At the HSE06 level, Cl on O's site in amorphous In-Zn oxide (In:Zn = 1:2) (at an O site originally bonded to Zn at 1.96 Å, Zn at 2.03 Å, In at 2.06 Å, In at 2.46 Å) (remark: a learned potential made the glass; not checked against measurements; one site in one model; the ion has left its site, so it's more like an interstitial near a neutral vacancy; a lower form of another sort isn't counted) shows a charge-state transition level (-1/+1) under the CBM of -0.48 eV.
According to HSE06, interstitial vanadium inside the layer in free-standing monolayer 2H-WSe2 (remark: the same atoms are lower as another defect; not checked against measurements) has a binding energy of the free neutral atom to the sheet (positive if bound) of 0.47 eV.
At the r²SCAN level, Si-doped In2O3 (Ia-3, 6.25% of In sites substituted, 1.9×10²¹ cm⁻³) (periodic array of neutral dopants, site beside 6 O, at the undoped r2SCAN lattice, a competing form, moved to the site beside 6 O, site symmetry 2) (remark: not checked against measurements) shows an energy relative to the preferred form with site symmetry -3 of 0.070 eV, a mean Si nearest-neighbour bond length of 2.029 angstrom, a shortest Si nearest-neighbor distance of 1.688 angstrom, a maximum nearest-neighbor (NN) distance d_max of Si of 2.704 angstrom and a Si off-center displacement of 0.34 angstrom.
At the r2SCAN with HSE06 band edges + a polaron self-interaction correction level, Sr on Hf's site in monoclinic HfO2 (P21/c) (in the growth that favours it most, with chemical potentials relative to the elements of -5.72 eV for Sr and -9.21 eV for Hf) (remark: not checked against measurements) shows an E_f(q = -1, EF = E_VBM) of 5.49 eV.
At the r2SCAN+rVV10 level, Pca2_1 ZrO2:Ta with 12.5% Ta and 3.12% charge-compensating vacancies, both on the cation sublattice (unstressed, a single quasi-random Zr27Ta4O64 supercell, uniform P reversal in which polar and spacer layers trade places) shows a VTS per cation of 33.58 Å^3 and a calculated bandgap (at the transition state) of 4.06 eV.
According to optB88-vdW//rev-vdW-DF2, the conversion of one adsorbed H2O2 to 2 adsorbed OH species on the rhodium (111) surface precovered by CH3C at an areal density of 6.0 per nm² (lateral cell area: 1.01 nm²) (remark: not checked against measurements) has an energy of reaction with all species adsorbed separately of -2.42 eV.
According to detailed balance with unit sticking on rev-vdW-DF2, BBr3 on the (110) surface of molybdenum (remark: this method missed its lab check on binding energies; some starts fell apart, so it may be short-lived) has a log₁₀ of the desorption rate coefficient in s⁻¹ at 200 °C of 8.2, a log₁₀ of the desorption rate coefficient in s⁻¹ at 300 °C of 9.5 and a log₁₀ of the desorption rate coefficient in s⁻¹ at 400 °C of 10.5.
At the r2SCAN + T-matrix and Boltzmann transport level, Au on the Mg site in B1 MgO (defect charge -1, concentration 1e20 cm⁻³, carrier-phonon scattering not included) (remark: this method missed its lab check on dopants that give free carriers; the defect's scattering is probably a little low; may not be converged in the phonon mesh) shows a κ_lat at 300 K with boundary scattering (L = 20 nm) of 16.4 W/m·K, a κ_lat at 300 K with boundary scattering (L = 100 nm) of 25.0 W/m·K and a κ_lat at 300 K with boundary scattering (L = 1000 nm) of 31.5 W/m·K.
According to PBEsol (partly with r2SCAN force constants) + Boltzmann transport (3- and 4-phonon and isotope scattering), cubic BAs (F-43m) (remark: only informally compared with measurements) has a κ_lat at 300 K with boundary scattering (L = 20 nm) of 24.2 W/m·K, a κ_lat at 300 K with boundary scattering (L = 100 nm) of 108 W/m·K and a κ_lat at 300 K with boundary scattering (L = 1000 nm) of 568 W/m·K.
According to a collision-limit estimate on ωB97M-V//PBE0-D3(BJ), the gas-phase reaction W(nPr)Cl5 → WCl5 + nPr (remark: not checked against measurements; spin-orbit coupling is treated only roughly) has a log10 of the upper-bound first-order rate constant (s⁻¹) in the high-pressure limit at 200 °C of 10.5 and a log10 of the upper-bound first-order rate constant (s⁻¹) in the high-pressure limit at 300 °C of 12.2.
At the r2SCAN+rVV10//rev-vdW-DF2 level, MoOBr4 adsorbed on Si-terminated Mo3Si(110) (remark: the same calculation in rev-vdW-DF2 missed its lab check) shows an adsorption energy, with more negative values meaning stronger binding of -4.00 eV and a formation energy referenced to solid Mo and gas-phase HBr, H2O and H2 of -4.96 eV.
At the scalar-relativistic r2SCAN level, a pair of neutral V and Sb atoms in vacuum (lowest electronic state found, interaction energy divided by the bare nuclear Coulomb repulsion) (remark: not checked against measurements; r2SCAN's free V atom has a configuration that isn't the lowest in CCSD(T)) shows a φ(r = 1 Å) of 0.00985, a φ(r = 1.1 Å) of 0.00725, a φ(r = 1.2 Å) of 0.00519, a φ(r = 1.3 Å) of 0.00368, a φ(r = 1.4 Å) of 0.00258 and a φ(r = 1.5 Å) of 0.00178.
At the transition-state theory on RPBE//r2SCAN+rVV10 level, the etch step (*N)3Si(NH2) + H2O(g) → (*N)3Si(OH) + NH3(g) (H2O replacing NH2) on β-Si3N4(10-10) with a mixed termination of 4.5 NH2 nm⁻² and 4.5 NH nm⁻² (1.32 nm² slab model) (remark: r2SCAN+rVV10 missed its lab check on barriers) shows a log10 of the reaction rate per free site in s⁻¹ from the gas phase at 1 Torr and 25 °C of -20.2, a log10 of the reaction rate per free site in s⁻¹ from the gas phase at 1 Torr and 250 °C of -10.8, a log10 of the reaction rate per free site in s⁻¹ from the gas phase at 1 Torr and 600 °C of -5.7 and a log10 of the rate constant in s⁻¹ for reaction from the adsorbed state at 25 °C of -12.3.
At the ωB97X-D3(BJ) level, gaseous IrCp(NCMe) (name: (acetonitrile)(cyclopentadienyl)iridium) shows a zero-point energy of 3.574 eV.
According to PBEsol ΔSCF on r2SCAN+rVV10 geometries, an O atom (in OH; bonded to H, and to Si of the surface; one of 2 alike) of reacted H2O2 (split into 2 × OH (on Si)) on clean Si(100)-p(2×2) with buckled dimers (adsorption density 0.85 nm⁻²) (remark: not checked against measurements; other products may be lower) has a chemical shift ΔEb of the O 1s photoelectron line, referred to O attached to H and a second O in gas-phase H2O2 of -3.96 eV.
According to B2GP-PLYP-D3(BJ)//ωB97X-D3(BJ), the gas-phase dissociative electron attachment e⁻ + GaCl2(OiPr) → GaCl(OiPr) + Cl⁻ (remark: not checked against measurements) has a thermochemical threshold Eth(0 K) of 0.69 eV.
At the r2SCAN on r2SCAN+rVV10 geometries level, a surface O atom (bonded to H and Ti, and to Ti of the adsorbate; donating an H bond to O; 0.1 Å below the adsorbate-free surface's top heavy atom) beside the adsorbed product of the step O-H* + Ti(OiPr)4 → O-Ti(OiPr)3* + iPrOH on hydroxylated anatase TiO2(001), with 4.7 terminal OH per nm² (coverage 0.78 per nm²) (remark: the real surface's full reconstruction is left out; the product may have lower forms) shows a ground-state q_Bader(O) of -1.26 e and a Bader charge of O with the core hole (hole charge included) of -0.84 e.
At the transition-state theory on r2SCAN+rVV10 level, the reaction MoCl5 → MoCl4* + Cl* at a full inhibitor layer of pyridine (bound by pyridine → pyridine*; 2.5 per nm²), less one molecule per cell, on clean (0001) facet of Ru (lateral cell area 1.57 nm², under 10 Pa of gas) (remark: not checked against measurements; with estimated vibrations) shows an activation energy for reaction out of the adsorbed state from the Arrhenius equation at 400 °C of 0.16 eV, a log10(ν / s⁻¹) of the reaction out of the adsorbed state at 400 °C of 13.2, a log10(k/s⁻¹) from the adsorbed state at 400 °C of 12.0, a log10(k_−1/s⁻¹) for the reverse step at 400 °C of 9.1 and a log10 of the gross forward rate per site in s⁻¹ at 400 °C, not corrected for the reverse reaction of 4.1.
According to r2SCAN+rVV10, planar-constrained hexagonal h-ZnO with 33.3% of the cations replaced by Sr (σ = 0, single SQS configuration, Zn32Sr16O48) (remark: not checked against measurements) has a lattice constant a of 3.625 angstrom and a cell length c of 4.864 angstrom.
At the r2SCAN-D4//ωB97X-D3(BJ) level, the gas-phase dissociative electron attachment e⁻ + SiF3(Me-amd) → SiF3 + Me-amd⁻ (Me-amd: N,N'-dimethylacetamidinato) (remark: not checked against measurements) shows a thermochemical threshold Eth(0 K) of 2.84 eV.
According to r²SCAN, a Zn atom (bonded to 5 O; 2.45 Å from the defect) at interstitial H (charge -1; as a hydroxyl; nearest metals Zn at 2.4 Å, In at 2.7 Å, In at 2.8 Å, Ga at 2.8 Å and Ga at 3.0 Å) in amorphous oxide with a metal composition of In:Ga:Zn = 1:3:2 (remark: such values missed their lab check; a learned potential made the glass; it may ionize in a larger cell; metals trap two of the electrons, and in HSE06 such forms are almost never as stable as charge +1) has a C_Q (e²qQ/h) of ⁶⁷Zn of -17.3 MHz and a quadrupole asymmetry parameter η of 0.34.
At the HSE06 level, C in an interstitial position in LiNbO3-type LiTaO3 (remark: a lower state may be missing; the host's gap is unsure; this method missed its lab check) shows a charge-state transition level (+2/+4) referenced to the VBM of 3.85 eV, a charge-state transition level (+2/+4) under the CBM of 1.63 eV, a charge-state transition level (0/+2) referenced to the VBM of 3.91 eV and a charge-state transition level (0/+2) under the CBM of 1.58 eV.
At the HSE06 on r2SCAN geometries level, a Zn atom (bonded to 4 O; 3.16 Å from the defect) at an O vacancy holding one H (charge +1; as H on metal; the missing O was bonded to 2 In and 2 Zn; nearest metals Zn at 1.8 Å, Zn at 2.3 Å, In at 2.5 Å, In at 2.6 Å and Zn at 2.8 Å) in amorphous indium zinc oxide with an atomic In:Zn ratio of 1:3 (remark: such values missed their lab check; a learned potential made the glass) shows a C_Q (e²qQ/h) of ⁶⁷Zn of 17.9 MHz.
According to binary-encounter-Bethe (BEB) theory on Hartree-Fock orbitals with an ωB97M-V threshold, gaseous La(iPrCp) (name: (isopropylcyclopentadienyl)lanthanum) (remark: not checked against measurements; its ionization threshold is unsure; Hartree-Fock's electronic state may differ from DFT's; a ground state's spin is unsure; spin-contaminated) has an electron-impact total ionization cross section (TICS) at 8 eV of 3.92 Å², an electron-impact total ionization cross section (TICS) at 10 eV of 6.03 Å², an electron-impact total ionization cross section (TICS) at 12 eV of 7.89 Å², an electron-impact total ionization cross section (TICS) at 15 eV of 10.4 Å², an electron-impact total ionization cross section (TICS) at 20 eV of 15.0 Å² and an electron-impact total ionization cross section (TICS) at 30 eV of 21.1 Å².
According to r²SCAN, an In atom (neighbours O at 2.08, 2.09, 2.13, 2.18 and 2.20 Å; nearest metal Ga at 2.88 Å; 2.38 Å from the defect) at an O vacancy (charge +2; the missing O was bonded to 1 In and 2 Ga; nearest metals Ga at 2.0 Å, In at 2.4 Å, Ga at 2.5 Å, Ga at 3.4 Å and Ga at 3.7 Å) in amorphous indium gallium oxide with an atomic In:Ga ratio of 1:5 (remark: such values missed their lab check, which had only other elements; a learned potential made the glass; the structure isn't a minimum in HSE06; includes a lasting rearrangement of the glass) has an indium-115 quadrupolar coupling C_Q of 361 MHz and a quadrupole asymmetry parameter η of 0.51.
At the r2SCAN+rVV10 level, Zr(NMe2)4 adsorbed on bare β-Ga2O3(010) (intact molecule, surface coverage 0.73 nm^-2) (remark: partly dissociated, with a bond stretched by over 18%; the surface is metastable, as it has a lower form; a bond of the surface opens) shows a deformation energy of the substrate of 2.66 eV, an adsorbate distortion energy of 4.10 eV, an interaction energy (E_int) of the distorted fragments, adsorbate and surface of -12.50 eV and a ΔEc,nl on adsorption (nonlocal dispersion term) of -1.09 eV.
According to transition-state theory with Eckart tunneling on PBE0-D3(BJ)//ωB97X-D3(BJ), the gas-phase abstraction Ru(EtCp)(dmpd) + H → Ru(CH3C(CH2)CHC(CH2)CH2)(EtCp) + H2 (dmpd: 2,4-dimethylpentadienyl) (remark: not checked against measurements) has a log10(k∞/cm³ molecule⁻¹ s⁻¹) at 100 °C of -12.5, a log10(k∞/cm³ molecule⁻¹ s⁻¹) at 200 °C of -12.2, a log10(k∞/cm³ molecule⁻¹ s⁻¹) at 300 °C of -11.9 and a log10(k∞/cm³ molecule⁻¹ s⁻¹) at 400 °C of -11.7.
According to r2SCAN+rVV10, perovskite SrTiO3 with 1 Zn for Ti and 1 O vacancy in 8 formula units (lowest arrangement found, stress-free, space group P1) (remark: not checked against measurements; its symmetry isn't settled) has an effective number of nearest neighbors around Ti of 5.8, a maximum titanium offset with respect to its site in the ideal structure of 0.16 angstrom, an average length of the bonds to zinc of 2.000 angstrom, a shortest Zn–X bond (X = any bonded atom) of 1.983 angstrom, an effective number of nearest neighbors around Zn of 5 and a maximum zinc offset with respect to its site in the ideal structure of 0.01 angstrom.
At the r2SCAN+rVV10 level, a Co self-adatom on Co(0001) in the presence of 0.25 ML C (remark: not checked against measurements; the added element's arrangement is assumed) shows an activation energy for adatom hopping along the easiest direction of 0.914 eV.
According to r2SCAN with semicore states, a Zn atom (bonded to 4 O at 1.94 to 2.09 Å) in amorphous oxide with a metal composition of In:Ga:Zn = 2:1:1 (quenched, defect-free, sample ID 5) (remark: such values missed their lab check; a learned potential made the glass) has a C_Q (e²qQ/h) of ⁶⁷Zn of 21.5 MHz.
According to HISS, two H sitting in one O vacancy of amorphous In-Ga oxide having In:Ga = 3:1 (site-averaged) (remark: a learned potential made the glass; not checked against measurements) has a charge-state transition level (0/+2) under the CBM of -0.61 eV and a depth of the ε(+2/0) transition level below the CBM, after any downhill hop at each charge of -0.52 eV.
At the r2SCAN+rVV10 level, substitutional Yb on the Al site at the 180° domain wall lying in the (10-10) plane of wurtzite AlN (IDB* zigzag wall, q = 0, 185 Å² of wall per defect, wall kept planar as it moves) (remark: not checked against measurements) shows an activation energy of the single wall step that crosses the defect, taken in the easier direction of 5.983 eV, an energy barrier for the DW to step through the point defect, hard direction of motion of 6.130 eV, a maximum cumulative energy rise as the domain wall passes the defect, easier direction of 6.093 eV, a maximum cumulative energy rise as the domain wall passes the defect, harder direction of 6.130 eV and an activation energy for motion of an equal area of pristine domain wall of 6.034 eV.